DFT results

r²SCAN, for the best-conducting or the mean polarisation gives CaSe2Zr (R-3m, No. 166) (remark: above a zero of ε1 at 2.59 eV that is too damped to count) a lowest plasmon resonance energy (max-conductivity or avg. polarization) of 11.62 eV.

r²SCAN, for the best-conducting or the mean polarisation predicts that Y5Ge13 (Cmme) (wavelength: 633, thickness: 10) has a lowest plasmon resonance energy (max-conductivity or avg. polarization) of 15.90 eV.

r²SCAN, for the best-conducting or the mean polarisation predicts that GaIn5Mg (Pbcm, No. 57) has a lowest plasmon resonance energy (max-conductivity or avg. polarization) of 11.42 eV.

r²SCAN+rVV10, for the best-conducting or the mean polarisation predicts that Na2SnBi3 (Pmn21) (remark: above a zero of ε1 at 0.61 eV that is too damped to count) has a lowest plasmon resonance energy (max-conductivity or avg. polarization) of 11.76 eV.